With HSE, we obtain for AgInMg2Te4 (I-42m, #121) a calculated smallest direct gap of 2.05 eV and a calculated Eg (with SOC) of 1.79 eV.